Compound & System & Functional & Remark & ΔE_el for the reaction [eV] & Reaction Gibbs energy at 200 °C with all gaseous species at partial pressures of 1 bar [eV] & Reaction Gibbs energy at 300 °C with all gaseous species at partial pressures of 1 bar [eV] & Reaction Gibbs energy at 400 °C with all gaseous species at partial pressures of 1 bar [eV] \\
\hline
reaction Ir(C2H4)2Cp(g) + 9/16 N2H4(g) → Ir(s) + 7/8 CpH(g) + 7/4 C2H4(g) + 9/8 HCN(g) + 15/16 H2(g) & - & rev-vdW-DF2 & this method missed its lab check, putting depositions too far uphill & 1.12 & -1.54 & -2.02 & -2.49 \\
reaction MoO2(acac)2(g) + 4 HCOOH(g) → Mo(s) + 11 HCHO(g) + 3 CO(g) & acac: acetylacetonate & rev-vdW-DF2 & this method missed its lab check, putting depositions too far uphill & 15.82 & 7.80 & 6.37 & 4.95 \\
reaction Co(iPr-amd)2(g) + 12 Zn(C2H5)2(g) → Co(s) + 12 Zn(g) + 30 C2H4(g) + 4 HCN(g) + 15 H2(g) & iPr-amd: N,N'-diisopropylacetamidinate & r²SCAN+rVV10//rev-vdW-DF2 & this method missed its lab check, putting depositions too far uphill & 45.71 & 10.52 & 4.21 & -2.08 \\
reaction Sc(Me-amd)3(g) + 1/3 Si3H8(g) → ScSi(s) + 3 C2H4(g) + 6 HCN(g) + 35/6 H2(g) & Me-amd: N,N'-dimethylacetamidinate & optB88-vdW//rev-vdW-DF2 & this method missed its lab check, putting depositions too far uphill & 14.16 & 3.40 & 1.52 & -0.37 \\